Ru3Ta (space group I4/mmm), with the lattice vectors of WRu3 / LDA / density of electronic states g(E) within roughly 0.2 eV on either side of the Fermi level 1.004 states/eV per atom / average Fermi velocity 4.643 10⁵ m/s
Si2Ge3C (space group Imm2) / AM05 / density of electronic states g(E) within roughly 0.2 eV on either side of the Fermi level 0.047 states/eV per atom
Mo3TiTa2 (space group P4/mmm) / GGA-PBEsol / density of electronic states g(E) within roughly 0.2 eV on either side of the Fermi level 1.080 states/eV per atom / G_VRH 56.14 GPa / Hill-averaged Young's modulus 155.4 GPa / C11 340.2 GPa / C12 156.1 GPa / C13 172.3 GPa
IrBaTe (space group P-6m2) / GGA-PBEsol / density of electronic states g(E) within roughly 0.2 eV on either side of the Fermi level 0.860 states/eV per atom / direction-averaged ωp 3.958 eV / free-carrier plasma energy in the ab plane 4.745 eV / intraband plasma energy for polarisation parallel to the c axis 1.402 eV / ⟨ρλ⟩ (orientational average) 16.31 10⁻¹⁶ Ω m² / (ρλ)_ab 12.00 10⁻¹⁶ Ω m²
Al2MoW (space group Pmmm) / HSEsol / density of electronic states g(E) within roughly 0.2 eV on either side of the Fermi level 0.426 states/eV per atom
Al6AgIrTi (space group P4mm) / HSE / density of electronic states g(E) within roughly 0.2 eV on either side of the Fermi level 0.308 states/eV per atom
Al3Ba2Si (space group P-6m2), with the lattice vectors of Ba2Ga3Si / optPBE-vdW / density of electronic states g(E) within roughly 0.2 eV on either side of the Fermi level 0.722 states/eV per atom
Ag2IrTi (space group P4/mmm) / LDA / density of electronic states g(E) within roughly 0.2 eV on either side of the Fermi level 1.109 states/eV per atom / average Fermi velocity 2.123 10⁵ m/s / maximum site-projected spin moment 0.064 Bohr magnetons / spin polarization around the Fermi energy 16.41 %
Ag2Pd3Mg (space group P-3m1) / PBEsol+SOC / density of electronic states g(E) within roughly 0.2 eV on either side of the Fermi level 0.212 states/eV per atom
TiIrCu (space group Cmcm), on the lattice of ZrIrCu / HSEsol+SOC / density of electronic states g(E) within roughly 0.2 eV on either side of the Fermi level 0.521 states/eV per atom
PtAg (space group Pm-3m) / BEEF-vdW / density of electronic states g(E) within roughly 0.2 eV on either side of the Fermi level 1.219 states/eV per atom / average Fermi velocity 3.069 10⁵ m/s
Pt5In (space group P-62m) / LDA / density of electronic states g(E) within roughly 0.2 eV on either side of the Fermi level 1.038 states/eV per atom
AgRuMo2 (space group P4mm) / HSE / density of electronic states g(E) within roughly 0.2 eV on either side of the Fermi level 0.605 states/eV per atom / average Fermi velocity 3.590 10⁵ m/s
AlTiSc2N (space group P4/mmm) / LDA+SOC / density of electronic states g(E) within roughly 0.2 eV on either side of the Fermi level 0.676 states/eV per atom
FeNb3 (space group Fm-3m) / HSE (remark: doubtful: a missing or small moment may come from starting with too little spin, or none) / density of electronic states g(E) within roughly 0.2 eV on either side of the Fermi level 0.685 states/eV per atom / average Fermi velocity 4.582 10⁵ m/s
GaNiMo2 (space group F-43m), with the lattice vectors of Fe2NiGa / r2SCAN-L / density of electronic states g(E) within roughly 0.2 eV on either side of the Fermi level 0.840 states/eV per atom / average Fermi velocity 2.819 10⁵ m/s / spin polarization around the Fermi energy 6.47 % / maximum site-projected spin moment 0.254 Bohr magnetons
In2Ir3Zr2 (space group R-3m) / r2SCAN+rVV10+SOC / density of electronic states g(E) within roughly 0.2 eV on either side of the Fermi level 0.284 states/eV per atom
FeB-type HfSi (space group Pnma) / HSE / density of electronic states g(E) within roughly 0.2 eV on either side of the Fermi level 0.170 states/eV per atom
NbTi (space group Cmmm) / r2SCAN-L / density of electronic states g(E) within roughly 0.2 eV on either side of the Fermi level 2.085 states/eV per atom / average Fermi velocity 3.676 10⁵ m/s
Zn3Al (space group R-3m), biaxial ε∥ = +3%, (0001) plane / HSE / density of electronic states g(E) within roughly 0.2 eV on either side of the Fermi level 0.253 states/eV per atom
A15 Ta3Au (space group Pm-3n), +1% uniaxial strain along [001], other dimensions held / LAK / density of electronic states g(E) within roughly 0.2 eV on either side of the Fermi level 1.233 states/eV per atom
CdNbCl4 (space group C2/m) / LAK / density of electronic states g(E) within roughly 0.2 eV on either side of the Fermi level 0.216 states/eV per atom
OsLaSi3 (space group I4mm), -3% (001) biaxial strain, out-of-plane dimension fixed / GGA-PBEsol / density of electronic states g(E) within roughly 0.2 eV on either side of the Fermi level 0.363 states/eV per atom / strain energy 30.73 meV per atom / average in-plane stress (tensile positive) -9.850 GPa
Cu2HfP2 (space group P-3m1) / WC / density of electronic states g(E) within roughly 0.2 eV on either side of the Fermi level 0.126 states/eV per atom